When lindgrenite (Cu₃Mo₂O₈(OH)₂) is calculated with r²SCAN+U, the mean Bader charge (Cu) is 1.33 e, the mean Bader charge (Mo) is 2.77 e, the mean Bader charge (O) is -1.08 e and the mean Bader charge (H) is 0.62 e. We ran r²SCAN+rVV10 on LiCrGeTe3 [P21/m] and found that its sizes of spin moments (with spin-orbit coupling, Cr) is 3.19 μB.